Computed values

According to MACE-MPA-0 (machine-learned potential), Eu1 Ga2 Zn1 (Cmcm) has a lowest optical phonon frequency at Γ (imaginary shown as negative) of 54.15 cm-1.

At the DFT-PBEsol level, Ni1 Pt6 Rh4 Ru1 (P-1) (using the Rh4Co6NiRu cell parameters) shows a calculated band gap Eg of 0.00 eV.

According to GFN1-xTB (tight binding), Al1 As1 In3 P3 (P3m1) (biaxial ε∥ = -2.25%, (0001) plane) has a cell volume per atom of 24.6 Å3/atom.

At the PET-OMat-S (machine-learned potential) level, La4PdPS2 (P2/m) shows a lowest optical phonon frequency at Γ (imaginary shown as negative) of 64.66 cm-1.

According to DFT-HSE06, MgZn3Se4 (Cm) has a calculated minimum direct energy gap of 2.557 eV.

According to DFT-HSE06, Al2 Ge1 N4 Zn1 (I-42m) has a cell volume per atom of 10.8 Å3/atom.

At the DFT-r2SCAN level, Ca2Pt2GaSn3 (Cm) shows a cell volume per atom of 21.9 Å3/atom.

At the DFT-r2SCAN level, In2 N5 Sc3 (Immm) (biaxial ε∥ = +3%, (100) plane) (remark: without LO-TO splitting) shows a highest Γ-point phonon frequency of 592 cm-1.

According to DFT-HSE06, Ag2 Cd1 S2 Se1 Sn1 Te1 (Cm) (uniaxial strain ∥ [010]: +2.4%) has a calculated minimum direct energy gap of 0.817 eV, a strain energy of 2.132 meV atom⁻¹ and a uniaxial stress σ (positive in tension) of 1.056 GPa.

According to r²SCAN+rVV10, α-MoO3 (Pnma) ((010) biaxial strain, ε∥ = +2.4%, ε⊥ = 0) has a strain energy of 4.222 meV atom⁻¹ and an average in-plane stress (tensile positive) of 2.523 GPa.

At the B1WC level, Ba2 Sn1 Te3 (C2/c) (biaxial ε∥ = -1.5%, (001) plane) shows a calculated band gap Eg of 2.43 eV.

According to SCAN, Mn1 P2 Pd1 Zr4 (Pm) has a density of electronic states g(E) within roughly 0.2 eV on either side of the Fermi level of 0.555 states/eV per atom, a spin polarization ratio near the Fermi energy of -0.09 % and a largest local magnetic moment (spin contribution) of 3.114 Bohr magnetons.

According to GFN1-xTB (tight binding), Al1 As3 Ga3 N1 (P3m1) has a cell volume per atom of 20.6 Å3/atom.

According to WC, N2 Ti1 V1 (R-3m) has a density of electronic states g(E) within roughly 0.2 eV on either side of the Fermi level of 0.587 states/eV per atom.

According to PET-OMAD-S (machine-learned potential), As1 Ga2 In4 P5 (P3m1) has a formation enthalpy of -0.23 eV per atom.

According to PBEsol+DMFT, Al5 Co1 Cu1 Pt1 (P4mm) has a largest local d moment surviving at long times in the paramagnet of 0.283 Bohr magnetons, an instantaneous d-shell moment (maximum over sites) of 1.296 Bohr magnetons and a mass enhancement m*/m of 1.275.

According to DFT-PBEsol, Zn2Ge2PAs3 (Fmm2) has a configurational energy (C2 ordering taken as zero) of 23.70 meV atom⁻¹.

At the DFT-HSE06 level, Co4 Sb3 Sn1 Ti8 (Cm) (remark: doubtful: it includes the strain energy of another functional's geometry) shows a formation enthalpy of -0.27 eV per atom.

At the MACE-MPA-0 (machine-learned potential) level, CsCdAs3O6 (R3) (remark: without LO-TO splitting) shows a highest Γ-point phonon frequency of 778 cm-1.

At the DFT-r2SCAN level, TlMnF6 (R-3) shows a bulk modulus K of 12 GPa.

According to HSE03, In2 Mg5 Pd1 (I4/mmm) (biaxial ε∥ = +1%, (001) plane) has a calculated band gap Eg of 0.00 eV.

At the HSE06+D3 level, Sn4GeS4Se6 (P3m1) shows a lattice parameter along the a axis of 3.700 Å, a length of lattice vector c of 31.09 Å, a density of 5.178 g/cm^3, a mean NN distance of 2.602 Å, a minimum distance from Se to its nearest neighbors of 2.570 Å and a longest Se–neighbour distance in the first coordination sphere of 2.670 Å.

At the PBEsol+DMFT level, NiGeS3 (P-31m) (on the lattice of SnGeS3) shows a largest local d moment surviving at long times in the paramagnet of 0.494 Bohr magnetons, an instantaneous d-shell moment (maximum over sites) of 1.205 Bohr magnetons and a mass enhancement m*/m of 1.543.

According to DFT-PBEsol, Cu1 F4 Ge1 (C2/c) (at 6 gigapascals) has a largest local magnetic moment (spin contribution) of 0.612 Bohr magnetons.